[SCAN+rVV10] CsLiMgO2 (space group C2/m) (remark: doubtful: it includes the strain energy of another functional's geometry): formation energy = -2.20 eV atom⁻¹